reactant complex of the gas-phase addition Ta((CH3)3CN)(N(CH3)2)3 + HCl → Ta((CH3)3CNH)(N(CH3)2)3Cl, S = 0 | ωB97X-D3(BJ) | H–Cl separation for the bond that undergoes scission in the reaction: 1.43 Å | Mayer bond order of the H–Cl bond broken in the reaction: 0.70 | Ta–Cl distance (bond formed in the reaction): 3.66 Å | Mayer bond order of the Ta–Cl bond formed in the reaction: 0.13 | H–N distance (bond formed in the reaction): 1.51 Å | Mayer bond order of the H–N bond formed in the reaction: 0.20
pre-reactive complex for the protonolysis reaction NiClF + HF → NiF2 + HCl in the gas phase, total spin 1 | ωB97X-D3(BJ) | H–Cl distance (bond formed in the reaction): 4.05 Å | Mayer bond order of the H–Cl bond formed in the reaction: 0.00